Computed values

Sr$_{3}$Hf$_{2}$O$_{7}$ (No. 68), neutral O vacancy ($\mathrm{V_{O}}$), O-rich by DFT (r2SCAN) → E$_{form}$ 6.61 eV
NaCuHf$_{2}$Se$_{5}$ (No. 63), neutral Cu vacancy ($\mathrm{V_{Cu}}$), Cu-rich by DFT (r2SCAN) → E$_{form}$ 0.80 eV
Sr$_{12}$Al$_{14}$O$_{33}$ (No. 1), neutral Al vacancy ($\mathrm{V_{Al}}$), Al-rich by DFT (r2SCAN) → E$_{form}$ 10.11 eV
MgMoN$_{2}$ (No. 194), neutral N vacancy ($\mathrm{V_{N}}$), N-rich by DFT (r2SCAN) → E$_{form}$ 3.72 eV
CePt$_{2}$Be$_{2}$N (No. 139), neutral N vacancy ($\mathrm{V_{N}}$), N-rich by DFT-PBEsol → E$_{form}$ 2.60 eV
AgCu$_{3}$In$_{4}$Te$_{8}$ (No. 1), neutral Ag vacancy ($\mathrm{V_{Ag}}$), Ag-rich by r2SCAN+rVV10 → E$_{form}$ 0.20 eV
Zr3C2N (P-3m1), neutral N vacancy, N-rich by DFT (r2SCAN) → E$_{form}$ 3.29 eV
KPdSn$_{2}$ (No. 63), neutral Sn vacancy ($\mathrm{V_{Sn}}$), Sn-rich by DFT (r2SCAN) → E$_{form}$ 1.19 eV
Ca2Pd2Sn (C2/c), neutral Sn vacancy, Sn-rich by DFT (r2SCAN) → E$_{form}$ 2.49 eV
SrV$_{2}$O$_{6}$ (No. 62), neutral vanadium vacancy ($\mathrm{Vac_{V}}$), V-rich by r2SCAN+U → E$_{form}$ 10.01 eV
monoclinic NaSbS$_{2}$, neutral S vacancy ($\mathrm{V_{S}}$), S-rich by DFT (r2SCAN) → E$_{form}$ 1.74 eV
BaGa$_{2}$B$_{2}$O$_{7}$ (No. 63), neutral O vacancy ($\mathrm{V_{O}}$), O-rich by hybrid DFT (HSE06) → E$_{form}$ 4.43 eV
Cu3InTe4 (P-4m2), neutral Te vacancy, Te-rich by r2SCAN+rVV10 → E$_{form}$ 1.80 eV
Rb2Mo3O10 (C2/c), neutral O vacancy, O-rich by DFT (r2SCAN) → E$_{form}$ 3.50 eV
Sr$_{2}$CdAs$_{2}$ (No. 36), neutral Cd vacancy ($\mathrm{V_{Cd}}$), Cd-rich by r2SCAN+rVV10 → E$_{form}$ 2.35 eV
CaGe$_{4}$O$_{9}$ (No. 5), neutral Ge vacancy ($\mathrm{V_{Ge}}$), Ge-rich by DFT (r2SCAN) → E$_{form}$ 9.27 eV
RbMnGaF6 (P312), neutral Ga vacancy, Ga-rich by DFT (r2SCAN) → E$_{form}$ 4.30 eV
BaPtAl$_{6}$ (No. 123), neutral Ba vacancy ($\mathrm{V_{Ba}}$), Ba-rich by DFT (r2SCAN) → E$_{form}$ 3.27 eV
Ag$_{6}$SnF$_{12}$ (No. 148), neutral Ag vacancy ($\mathrm{V_{Ag}}$), Ag-rich by r2SCAN+rVV10 → E$_{form}$ 1.22 eV
IrGa$_{2}$ (No. 225), neutral Ga vacancy ($\mathrm{V_{Ga}}$), Ga-rich by DFT (r2SCAN) → E$_{form}$ 1.84 eV
SrTiTeO$_{6}$ (No. 163), neutral O vacancy ($\mathrm{V_{O}}$), O-rich by DFT (r2SCAN) → E$_{form}$ 2.97 eV
Y$_{2}$AlTe (No. 63), neutral Te vacancy ($\mathrm{V_{Te}}$), Te-rich by r2SCAN+rVV10 → E$_{form}$ 4.16 eV
CaMnB$_{2}$O$_{5}$ (No. 14), neutral O vacancy ($\mathrm{V_{O}}$), O-rich by r2SCAN+U → E$_{form}$ 6.07 eV
BaHf$_{4}$N$_{6}$ (No. 12), neutral N vacancy ($\mathrm{V_{N}}$), N-rich by DFT (r2SCAN) → E$_{form}$ 2.56 eV